Calculated properties

| formula | symmetry | system | theory | ΔEf [eV] |
|---|---|---|---|---|
| Al5P4As | R3m | neutral V_P defect (site 1 of 4), pure-element reservoirs, 30-atom supercell | PBE | 4.09 |
| NbTaVC3 | P3m1 | neutral antisite vanadium on the Nb sublattice, pure-element reservoirs, 24-atom supercell | PBEsol | 0.40 |